DFT results

Within r2SCAN+D3(BJ), Mo2SSe3 in P-3m1 is found to have an average electron effective mass of 0.65 m0. Within GLLB-SC, TaNbO5 in Pm (-2.25% uniaxial strain along [100], other dimensions held) (remark: doubtful) is found to have an average electron effective mass of 0.70 m0. Within revPBE, ScGaAl₂N₄ in Pm (biaxial ε_∥ = +4.5%, (010) plane) is found to have an average electron effective mass of 0.30 m0. Sc₂GeSiO₇ in Cm was studied in DFT (LDA), where its average electron effective mass equals 2.18 m0. Within DFT (LDA), Ba₅As₃H in P6₃/mcm (remark: doubtful) is found to have an average electron effective mass of 0.27 m0. MgZnO₂ in P-4m2 (+2.4% (001) biaxial strain, out-of-plane dimension fixed) was studied in DFT-PBE, where its average electron effective mass equals 0.25 m0. Within PBE+U, GeO₂ in C222₁ is found to have an average electron effective mass of 0.76 m0. Within DFT (LDA), ScGa2BP4 in Pm (at 8 GPa) is found to have an average electron effective mass of 0.47 m0. Within optB88-vdW, GaAlAsP in Pm is found to have an average electron effective mass of 0.31 m0. A 2D form of Sn₂SeTe was studied in GLLB-SC (remark: doubtful: the k-points may have missed a band edge, or a crossing of bands), where its average electron effective mass equals 0.12 m0. Measurements on SiC (P63mc) find an electron mass of 0.4 m_e (4H, per valley with 3 valleys, used for Richardson constant on (0001)). 4H-SiC in P6₃mc was studied in DFT-r2SCAN, where its average electron effective mass equals 0.35 m0. Within LDA+U, Cd₂MgWO₆ in I4/m (using the Sr₂MgWO₆ cell parameters) is found to have an average electron effective mass of 0.31 m0. Ge₃Si₅ in Cm (+1.5% uniaxial deformation along [100], cell otherwise fixed) was studied in GFN1-xTB (tight binding) (remark: doubtful), where its average electron effective mass equals 0.29 m0. Zn₂GeSnO₆ in R3 was studied in DFT-PBEsol, where its average electron effective mass equals 0.20 m0. K2TaNbO6 in R3m was studied in RPBE, where its average electron effective mass equals 0.63 m0. TaSbO₅ in I4mm was studied in r2SCAN+rVV10 (remark: doubtful), where its average electron effective mass equals 1.12 m0. ZrSSe in P3m1 was studied in optB88-vdW, where its average electron effective mass equals 0.57 m0. Zr₂N₂S in P6₃/mmc was studied in DFT-PBE, where its average electron effective mass equals 0.43 m0. Within DFT-PBEsol, Ga₂AlAs₃ in Cm (Cm configuration, 50% heteroatomic pairs) is found to have an average electron effective mass of 0.05 m0. Within DFT-PBEsol, wurtzite H₄NF (+1% (0001) biaxial strain, out-of-plane dimension fixed) is found to have an average electron effective mass of 0.55 m0. Li₂TaSbO₆ in R-3 was studied in DFT-PBE, where its average electron effective mass equals 0.63 m0. Within DFT (LDA), Na6SiWO8 in P2 is found to have an average electron effective mass of 3.26 m0. cubic CsPbF₃ was studied in r2SCAN+D3(BJ), where its average electron effective mass equals 0.43 m0. HfZrS₄ in P2/m was studied in DFT-PBEsol (remark: doubtful), where its average electron effective mass equals 0.53 m0. Tl₄SnS₄ in P-43m was studied in DFT (LDA), where its average electron effective mass equals 0.36 m0. Ge3Sc2Se3Te3 in C2/m was studied in DFT-PBE (remark: doubtful: the gap is so narrow that the bands may be inverted), where its average electron effective mass equals 0.60 m0. Hf₃ZrO₈ in P1 was studied in LDA+U, where its average electron effective mass equals 1.47 m0. Within DFT (LDA), IrHf2NbO8 in Cmm2 (remark: doubtful) is found to have an average electron effective mass of 0.62 m0. BeAl₂P₂S in P-6m2 was studied in rSCAN, where its average electron effective mass equals 0.36 m0. cubic perovskite PbSnO₃ in Pm-3m (at 3 GPa) was studied in BLYP, where its average electron effective mass equals 0.22 m0. Within DFT-PBE, a 2D form of Sn₃ZnO₄ (biaxially strained in plane by +4.5%) is found to have an average electron effective mass of 0.49 m0. SnGeSe₂ in Pmc2₁ was studied in DFT (LDA) (remark: doubtful: the k-points may have missed a band edge, or a crossing of bands), where its average electron effective mass equals 0.25 m0.